Formula & Case & Method & Remark & Result \\
\hline
amorphous SiO2 with a surface F coverage of 4.1 nm⁻² & etch step (*O)3SiF + HF(g) + H2O(g) → (*O)2SiF2 + *OH + H2O(g) (HF breaking the Si-O back bond, with H2O as the proton's relay), site: Si, initial bonds: F 1.56 Å, O 1.61 Å, O 1.62 Å, O 1.64 Å, bond broken: 1.64 Å, cell area: 1.45 nm² & r2SCAN+rVV10 & one patch of a glass that a learned potential made; one site of one small amorphous model; the surface is metastable, as it has a lower form & Si-F distance at the transition state (a bond that the reaction forms) 1.73 Å; O-H distance at the transition state (a bond that the reaction forms, shorter of two) 1.02 Å; O-H distance at the transition state (a bond that the reaction forms, longer of two) 1.39 Å; F-H distance at the transition state (a bond that the reaction breaks) 1.49 Å; O-H distance at the transition state (a bond that the reaction breaks) 1.09 Å; Si-O distance at the transition state (a bond that the reaction breaks) 1.78 Å \\
H-Si(100) surface (2×1, 1 H on each dimer atom) & etch step (*Si)2(*SiH)Si• + IF5(g) → (*Si)2(*SiH)SiF + IF4(g) (the dangling bond taking F from IF5), 1.18 nm² surface cell & r2SCAN+rVV10 & - & Si-F distance at the transition state (a bond that the reaction forms) 2.55 Å; F-I distance at the transition state (a bond that the reaction breaks) 1.91 Å \\